Calculated properties

compound	symmetry	system	method	remark	result	measured
As₂BaCoNi	I4̄m2, No. 119	-	PET-OMat-S (machine-learned potential)	-	formation energy from the elements -0.6 eV/atom	-
Bi₂S₃Sb₂Te₃	Cm, No. 8	-	PBEsol	-	volume per atom 29 Å^3/atom	-
HfNb₂O₈Zr	Pm, No. 6	neutral vacant O site (Va_O) (next to 2 Hf, 1 Nb and 1 Zr), 24 atoms/cell	PBEsol	-	electronic density of states near the Fermi level (within about 0.4 eV) 0.419 states/eV per atom	-
CdPSe₃	R3̄, No. 148	freestanding sheet, 2 layers thick	rev-vdW-DF2	-	E_vac − E_VBM 5.8 eV	-
aluminum nitride(112̄0) surface	-	4.7 Å thick film	HSE03	-	electron affinity 3.0 eV	AlN (wurtzite, P63mc): electron affinity 1.9 eV (298 K)
BrIPb	R3m, No. 160	freestanding sheet, 2 layers thick	LDA	doubtful	E_vac − E_VBM 6.7 eV	-
C₂NbW	P6̄m2, No. 187	-	r²SCAN	-	electronic density of states near the Fermi level (within about 0.4 eV) 0.328 states/eV per atom	-
RbBSe3	P21/c	-	PBE	doubtful: it includes the strain energy of another functional's geometry	formation energy from the elements -0.6 eV/atom	-